Simulation summary

compound & case & method & remark & result \\
\hline
amorphous SiBCN with 8 at.% H (Si28B24N54C8H10 model) & reaction B-C + H2O → B-OH + H-C of one molecule with one B-C bond, at one 1.42 Å bond picked for a low transition state, with the attacked B bonded to 1 N and 1 C, and the leaving C to 1 B and 2 Si at angles of 117° and 125° to the bond & PBE0-D3(BJ) on r2SCAN+rVV10 geometries & the glass is a bond-switching model; this glass's gap and easiest reactions may be those of defects & calculated zone-center band gap of the bare supercell before adding the molecule 4.09 eV \\
Si32P4O74 supercell representing PSG with Si/P = 8 & reaction P-O + HF → P-F + H-O of one molecule with one P-O bond, at one 1.55 Å bond picked as typical, with the attacked P bonded to 4 O, and the leaving O to 1 P and 1 Si at an angle of 147° to the bond & PBE0-D3(BJ) on r2SCAN+rVV10 geometries & the glass is a bond-switching model; the highest of 3 saddles; the H passes by way of another atom; a higher saddle may lie on the way & calculated supercell bandgap at the Γ point in the transition state 7.50 eV \\
porous OSG (SiCOH) network of composition Si27C18O45H54 with three Si atoms for every two methyl groups & reaction Si-O + HF → Si-F + H-O of one molecule with one Si-O bond, at one 1.62 Å bond picked as typical, with the attacked Si bonded to 3 O and 1 C, and the leaving O to 2 Si at an angle of 139° to the bond & PBE0-D3(BJ) on r2SCAN+rVV10 geometries & the glass is a bond-switching model & calculated zone-center band gap of the bare supercell before adding the molecule 7.77 eV; calculated reactant-state energy gap of the cell at the Gamma point (molecule alongside) 7.71 eV; calculated band gap Eg of the simulation cell (Γ point, product) 7.64 eV \\
vitreous Zr2Al2O7 & reaction Zr-O + HF → Zr-F + H-O of one molecule with one Zr-O bond, at one 2.03 Å bond picked for a low transition state, with the attacked Zr bonded to 7 O, and the leaving O to 1 Al and 2 Zr at angles of 104° and 129° to the bond & r2SCAN+rVV10 & a learned potential made the glass & calculated zone-center band gap of the bare supercell before adding the molecule 3.92 eV \\